## rutile TiO₂ codoped with 2 Zn_Ti and 4 Sb_Ti per 12 f.u., lowest arrangement found, stress-free, space group Cmmm
r²SCAN+rVV10 results
remark: not checked against measurements
CN_eff(Sb): 5.9
maximum deviation of antimony from its ideal crystallographic position: 0.05 Å
average bond length at the Zn sites: 2.073 Å
d_min of Zn bonds: 2.049 Å
CN_eff(Zn): 6
maximum deviation of zinc from its ideal crystallographic position: 0.00 Å